[DFT (LDA)] rock-salt MgO with 2 Ba for Mg in 16 formula units, one quasi-random cell, stress-free (remark: not checked against measurements; the rock-salt cell is partly reconstructed): energy relative to 0.875 rock-salt MgO + 0.125 rock-salt BaO = 400.0 meV per formula unit